DFT results

When a missing Al atom next to a Hf-for-Al substitution (v_Al–Hf_Al) in theta-aluminum oxide (charge +1, spin 3/2, on the Al site with 4 O at a mean 1.77 Å and the Al site with 4 O at a mean 1.77 Å, about Cs symmetry, nucleus: Al with 6 O at 1.87 to 2.00 Å, 1.89 Å from the atom with the most spin, mean of 2 alike) is calculated with r2SCAN on HSE06 geometries (remark: the ground state is unsure; the isotropic part lacks core polarization), the isotropic component of the aluminum-27 hyperfine interaction is -7.61 MHz and the axial part b of the aluminum-27 hyperfine interaction (A∥ = A_iso + 2b) is 0.31 MHz.
When C on N's site next to Mg on Al's site in wurtzite AlN (P63mc) (charge +1, spin 1/2, about C1 symmetry, nucleus: Al with 4 N at 1.87 to 1.99 Å, 3.0 Å from the atom with the most spin) is calculated with r2SCAN on HSE06 geometries (remark: this charge is never the stable one; the isotropic part lacks core polarization), the isotropic component of the aluminum-27 hyperfine interaction is 26.6 MHz and the axial part b of the aluminum-27 hyperfine interaction (A∥ = A_iso + 2b) is 2.63 MHz.